Calculated properties

| Crystal | Symmetry | Case | Method | Remark | Surface energy σ [J m-2] |
|---|---|---|---|---|---|
| Mg<sub>2</sub>AgInSe<sub>4</sub> (010) surface | Cm, no. 8 | film thickness 10.6 Å | r²SCAN+rVV10 | - | 0.51 |
| LiBa2CuP2 | P-6m2 | (11-20) surface, 4.3 Å film | PBEsol | - | 0.61 |
| TiTaW4 | Cmmm | (100) surface, 8.9 Å film | TM | doubtful: it includes the strain energy of another functional's geometry | 3.38 |
| In<sub>3</sub>Se<sub>2</sub> (10-11) surface | R-3m, no. 166 | film thickness 10.5 Å | TM | doubtful: it includes the strain energy of another functional's geometry | 0.56 |
| Co<sub>6</sub>Pd (100) surface | I4/mmm, no. 139 | film thickness 3.8 Å | PET-OMat-S (machine-learned potential) | - | 2.25 |
| TiTaWAl (110) surface | P4mm, no. 99 | film thickness 6.9 Å | LDA | doubtful: it includes the strain energy of another functional's geometry | 2.60 |
| NbSiSb (100) surface | P4/nmm, no. 129 | film thickness 9.1 Å | r²SCAN+SOC | - | 1.70 |
| MoSiC<sub>2</sub> (11-20) surface | R3m, no. 160 | film thickness 9.3 Å | LDA | doubtful: it includes the strain energy of another functional's geometry | 2.21 |
| cesium mercury tin telluride (Cs2HgSnTe4) | I-42m | (100) surface, film 13.5 angstroms in thickness | SG4 | doubtful: it includes the strain energy of another functional's geometry | 0.14 |
| TiNb<sub>4</sub>Ge<sub>3</sub> (101) surface | I4/mcm, no. 140 | film thickness 6.7 Å | r²SCAN | - | 1.97 |
| Hf<sub>2</sub>MoPtSi<sub>2</sub> (110) surface | Pmn2<sub>1</sub>, no. 31 | film thickness 9.7 Å | r²SCAN | - | 2.33 |
| SrPt<sub>2</sub>Ge (10-10) surface | P6<sub>3</sub>/mmc, no. 194 | film thickness 7.5 Å | WC | doubtful: it includes the strain energy of another functional's geometry | 1.52 |